Calculated properties

Calculations on In(Y) in bixbyite yttrium sesquioxide (on the 8a site with 6 O neighbours at a mean 2.28 Å) with DFT (r2SCAN) (remark: this charge state isn't settled) yield a distance from the In atom to its nearest neighbour, O (charge +1) of 2.18 Å and a displacement of the In atom from the lattice site (charge +1) of 0.10 Å.
Calculations on an In atom (bonded to 6 O at 2.07 to 2.56 Å) in low-density amorphous InGaZnO4 (4.75 g/cm³) (defect-free, quenched sample 3) with DFT (r2SCAN) (remark: such values missed their lab check, which had only other elements; a learned potential made the glass; the sign means little, as η is near 1) yield a quadrupole coupling C_Q of ¹¹⁵In of -238 MHz and a field-gradient asymmetry η of 0.93.